Compound	Space group	System	Theory	Remark	Result
amorphous In-Zn oxide (In:Zn = 2:1)	-	Zn atom (bonded to 5 O at 1.92 to 2.27 Å), defect-free, quenched sample 4	r2SCAN	such values missed their lab check; a learned potential made the glass	electric quadrupole interaction constant C_Q(⁶⁷Zn) -24.9 MHz; electric field gradient asymmetry parameter 0.65
thermal ALD of Ir on Ir(100) from Ir(hfac)(CO)2, then N2H4	-	doses: 10 Pa for 2 s then 100 Pa for 10 s, with 5 s purges, hfac: hexafluoroacetylacetonate	a mean-field microkinetic model on r²SCAN+rVV10//rev-vdW-DF2 (worse than guessing on published processes)	this model missed its lab check; the model has no sink for the precursor's carbon, so any that stays limits growth; no growth of Ir, with solid C favoured; that may be false, as this functional puts deposition too far uphill	net growth per cycle (GPC) of Ir at 100 °C 0.00 atoms/nm²; net growth per cycle (GPC) of Ir at 200 °C 0.015 atoms/nm²; net growth per cycle (GPC) of Ir at 300 °C 0.043 atoms/nm²
Ni-Al compound Ni2Al3	P-3m1, No. 164	free-standing 1.11 nm thick (10-10) film, 10 atomic layers thick, Al-terminated top and bottom, current in the [1-210] direction at 300 K	PBEsol on rescaled r²SCAN geometries	not checked against measurements	Sharvin conductance per width GSh/W at a Fermi-level offset of -0.2 eV 7.42 G₀/nm; Sharvin conductance per width GSh/W at a Fermi-level offset of -0.1 eV 6.85 G₀/nm; Sharvin conductance per width GSh/W at a Fermi-level offset of +0.1 eV 7.01 G₀/nm; Sharvin conductance per width GSh/W at a Fermi-level offset of +0.2 eV 7.95 G₀/nm
interstitial H in amorphous InGaZnO4 of low density (5.53 g/cm³)	-	168-atom sample no. 7	DD-PBE0 + transition-state theory with r²SCAN prefactors	a learned potential made the glass; the activation energy is too high, to judge by measurements	log10 of the pre-exponential factor of the diffusion coefficient in cm²/s, q = +1, from 100 to 400 °C -1.0
second intermediate in the aqueous cleavage of the Ge-Si bond of Ge(SiH3)(OH)2-SiH3 (a cluster model of SiGe) by water	-	4 further explicit waters, in pure water, associative path; at this point: with the bond broken and a new group on the center	B3LYP-D4/C-PCM	-	Ge–Si(leaving group) distance 4.082 Å
an O vacancy near the interface of amorphous Al2O3 on monolayer WSe2	-	1.7 Å into the amorphous Al2O3 from interface 1	r²SCAN+rVV10	one site in one model; shallow levels aren't counted	charge state stable throughout the bandgap of single-layer WSe2 0.00 e
MoO2Cl2 on AlN(0001) with 0.75 F per top Al atom	-	non-dissociative adsorption, θ = 1.00 nm⁻²	r²SCAN+rVV10	the slab has an unscreened polarization field; a bond of the surface opens	q_ads (Bader, net) -0.03 e; vacuum-level change caused by the adsorbate -0.02 eV
Ru(0001), with a quarter layer of O in hcp hollows (2×2)	-	N atom (bonded to 2 C and Si, and to Ru of the surface; one of 2 alike) of intact adsorbed SiH2(NMe2)2, coverage 0.99 per nm²	RPBE ΔSCF on r²SCAN+rVV10 geometries	its lab check passed, but had no case like this; at best metastable, as a reacted form is lower; a bond of the surface opens	N 1s core-level binding energy (CLBE, Fermi-level reference, aligned to one measured peak) 398.11 eV
Ga dangling bond back-bonded to three As atoms near the Al2O3/In0.5Ga0.5As(110) interface	-	1.2 Å into the In0.5Ga0.5As from interface 1, the upper (110) face of In0.5Ga0.5As against Al2O3, total charge 0, reaction: Ga-H + H2O → Ga-OH + H2	r2SCAN	one path at one site in one model; the products have a lower arrangement; only H's modes are counted; not checked against measurements	change in forward barrier height due to zero-point energy, for hydrogen -0.080 eV; zero-point energy contribution to the forward reaction barrier for deuterium -0.057 eV; ΔZPE of the reverse barrier with hydrogen -0.003 eV; ΔE_ZPE,rev (D) -0.002 eV; change in reaction energy due to zero-point energy, for hydrogen -0.077 eV; ZPE correction to the reaction energy (D) -0.055 eV
Si2N2O	Cmc2_1, No. 36	silicon-site manganese, charge 0, spin 3/2, about C1 symmetry, nucleus: N with 2 Si at 1.71 to 1.72 Å and 1 Mn at 1.82 Å, 1.82 Å from the atom with the most spin	HSE06	-	p-projected spin magnetization within the atom's PAW sphere -0.020 electrons
surface reaction SiF2CH3_ads → CH3_ads + SiF2_ads at the Co/Si-terminated (110) surface of CoSi2	-	-	optB88-vdW//rev-vdW-DF2	the same calculation in rev-vdW-DF2 missed its lab check	forward activation barrier from the adsorbed reactant 0.89 eV
Si dangling bond (backed by two Si and one O) with Al in place of the Si near the interface of HfO2/SiO2 on Si(001)	-	interface 4 (lower Si(001) face in contact with SiO2), 0.5 Å into the Si	HSE06	one site in one model	total spin moment in charge state -1 1 μB; Al–O bond length, the shortest bond of the Al atom, in charge state -1 1.733 Å; IAO partial charge on Al (charge state -1) 0.35 e; Hirshfeld spin moment of the Al atom carrying the most spin, charge state -1 0.54 μB